DFT results

Task: estimate the r2SCAN with HSE06's shift result for amorphous (In2O3)0.582(SiO2)0.361(Ga2O3)0.057 (remark: a learned potential made the glass).
Answer: n(633 nm) 1.946

Task: estimate the r2SCAN with HSE06's shift result for amorphous Zn55Ga32In13 oxide (remark: a learned potential made the glass).
Answer: n(633 nm) 2.013

Q: What does r2SCAN with HSE06's shift give for amorphous In2O3–Ga2O3–SnO2 (72 mol% In2O3, 15 mol% Ga2O3, 13.1 mol% SnO2) (remark: a learned potential made the glass)?
A: The n(633 nm) is 2.101.

Q: What does r2SCAN with HSE06's shift give for amorphous Si58H42 (1.839 g/cm3) (remark: a learned potential made the glass; this method failed a lab check: refractive index)?
A: The n(633 nm) is 3.116.

Q: What does r2SCAN with HSE06's shift give for amorphous (In2O3)0.617(Ga2O3)0.122(SnO2)0.139(ZnO)0.122 (remark: a learned potential made the glass)?
A: The n(633 nm) is 2.120.

Q: What does r2SCAN with HSE06's shift give for amorphous (ZnO)0.817(Al2O3)0.112(In2O3)0.071 (remark: a learned potential made the glass)?
A: The n(633 nm) is 1.956.

Task: estimate the r2SCAN with HSE06's shift result for amorphous In2O3–ZnO (62.6 mol% In2O3, 37.4 mol% ZnO) (remark: a learned potential made the glass).
Answer: n(633 nm) 2.155

Task: estimate the r2SCAN with HSE06's shift result for amorphous SnO2–Ga2O3–In2O3 (63 mol% SnO2, 23.3 mol% Ga2O3, 13.7 mol% In2O3) (remark: a learned potential made the glass).
Answer: n(633 nm) 2.044

Q: What does r2SCAN with HSE06's shift give for amorphous Si90C10 (2.368 g/cm3) (remark: a learned potential made the glass; this method failed a lab check: refractive index)?
A: The n(633 nm) is 4.231.

Q: What does r2SCAN with HSE06's shift give for amorphous (In2O3)0.333(SnO2)0.298(ZnO)0.284(Al2O3)0.085 (remark: a learned potential made the glass)?
A: The n(633 nm) is 2.051.

Task: estimate the r2SCAN with HSE06's shift result for amorphous (SnO2)0.568(In2O3)0.167(HfO2)0.198(Ga2O3)0.068 (remark: a learned potential made the glass).
Answer: n(633 nm) 2.048

Q: What does r2SCAN with HSE06's shift give for amorphous (ZnO)0.77(HfO2)0.23 (remark: a learned potential made the glass)?
A: The n(633 nm) is 2.012.

Q: What does r2SCAN with HSE06's shift give for amorphous In88Al6Si6 oxide (remark: a learned potential made the glass)?
A: The n(633 nm) is 2.065.

Task: estimate the r2SCAN with HSE06's shift result for amorphous (ZnO)0.571(In2O3)0.279(Al2O3)0.15 (remark: a learned potential made the glass).
Answer: n(633 nm) 1.995

Task: estimate the r2SCAN with HSE06's shift result for amorphous B59N41 (at.%, 3.486 g/cm3) (remark: a learned potential made the glass; this method failed a lab check: refractive index).
Answer: n(633 nm) 2.631

Q: What does r2SCAN with HSE06's shift give for amorphous (Ga2O3)0.653(SiO2)0.347 (remark: a learned potential made the glass)?
A: The n(633 nm) is 1.764.

Task: estimate the r2SCAN with HSE06's shift result for amorphous (In2O3)0.835(SiO2)0.165 (remark: a learned potential made the glass).
Answer: n(633 nm) 2.093

Q: What does r2SCAN with HSE06's shift give for amorphous (SnO2)0.46(ZnO)0.29(MgO)0.25 (remark: a learned potential made the glass)?
A: The n(633 nm) is 1.988.

Q: What does r2SCAN with HSE06's shift give for amorphous Si41C24H18N17 at 2.388 g/cm³ (remark: a learned potential made the glass; this method failed a lab check: refractive index)?
A: The n(633 nm) is 2.329.

Task: estimate the r2SCAN with HSE06's shift result for amorphous Si45H40N15 (2.065 g/cm3) (remark: a learned potential made the glass; this method failed a lab check: refractive index).
Answer: n(633 nm) 2.737

Q: What does r2SCAN with HSE06's shift give for amorphous (ZnO)0.722(SnO2)0.167(In2O3)0.072(Ga2O3)0.039 (remark: a learned potential made the glass)?
A: The n(633 nm) is 2.078.

Q: What does r2SCAN with HSE06's shift give for amorphous Zn66Si19W15 oxide (remark: a learned potential made the glass)?
A: The n(633 nm) is 1.870.

Task: estimate the r2SCAN with HSE06's shift result for amorphous (ZnO)0.415(SnO2)0.327(In2O3)0.132(Ga2O3)0.126 (remark: a learned potential made the glass).
Answer: n(633 nm) 2.024

Q: What does r2SCAN with HSE06's shift give for amorphous In2O3–ZnO–SnO2 (42.9 mol% In2O3, 45.7 mol% ZnO, 11.4 mol% SnO2) (remark: a learned potential made the glass)?
A: The n(633 nm) is 2.151.

Task: estimate the r2SCAN with HSE06's shift result for amorphous SnO2–ZnO (70 mol% SnO2, 30 mol% ZnO) (remark: a learned potential made the glass).
Answer: n(633 nm) 2.075

Q: What does r2SCAN with HSE06's shift give for amorphous (SnO2)0.718(Ga2O3)0.176(GeO2)0.106 (remark: a learned potential made the glass)?
A: The n(633 nm) is 2.022.

Q: What does r2SCAN with HSE06's shift give for amorphous (In2O3)0.481(GeO2)0.326(HfO2)0.193 (remark: a learned potential made the glass)?
A: The n(633 nm) is 2.020.

Q: What does r2SCAN with HSE06's shift give for amorphous (ZnO)0.571(In2O3)0.161(SiO2)0.186(Ga2O3)0.081 (remark: a learned potential made the glass)?
A: The n(633 nm) is 1.927.

Task: estimate the r2SCAN with HSE06's shift result for amorphous (Al2O3)0.295(ZnO)0.561(B2O3)0.144 (remark: a learned potential made the glass).
Answer: n(633 nm) 1.728

Task: estimate the r2SCAN with HSE06's shift result for amorphous (In2O3)0.449(ZnO)0.435(GeO2)0.116 (remark: a learned potential made the glass).
Answer: n(633 nm) 2.104

Task: estimate the r2SCAN with HSE06's shift result for amorphous In71Si29 oxide (remark: a learned potential made the glass).
Answer: n(633 nm) 1.904

Q: What does r2SCAN with HSE06's shift give for amorphous Sn29In28Zn26Zr17 oxide (remark: a learned potential made the glass)?
A: The n(633 nm) is 2.081.